| Crystal | Space group | Functional | Calculated bandgap energy [eV] | measured |
|---|---|---|---|---|
| C10H18Cl3EuN2O5 | P-1 | HSE06 hybrid DFT | 2.05 | - |
| Cs3K3MnBr8 | R-3m | HSE06 hybrid DFT | 4.47 | - |
| AgRu(PO4)2 | C2/m | HSE06 hybrid DFT | 0.35 | - |
| ZnO | Pnma | HSE06 hybrid DFT | 2.58 | ZnO (P63mc): band gap = 3.4 eV (0 K) |
| KSrCoBr5 | C2/c | HSE06 hybrid DFT | 4.31 | - |
| GdLu7O12 | I2_12_12_1 | HSE06 hybrid DFT | 5.25 | - |
| K2LaYS4 | P2/m | r2SCAN+rVV10 | 2.74 | - |
| Cs2NbBr4F2 | C2/m | HSE06 hybrid DFT | 2.58 | - |